Simulation summary

Crystal	System	Theory	Remark	Electrode ε2 (lower principal value, matched to film, tensile +) [%]	Principal strain ε_max of the electrode constrained to the film lattice (negative if compressive) [%]
short-circuited metal/insulator/metal stack of monoclinic P21/c Hf0.5Zr0.5O2(001) with O-terminated IrO2(100) contacts on both sides	8 cation planes thick, ordered alloy, clamped to the polar phase's lattice, twofold axis a along the polar phase's long axis, rutile IrO2 strained to fit the film, abrupt single-domain model	r2SCAN+rVV10	not checked against measurements	-4.7	-2.9